r²SCAN predicts that Li2Ba2CeO5 (C2/m) has a net magnetic moment of 0.0 μB per atom.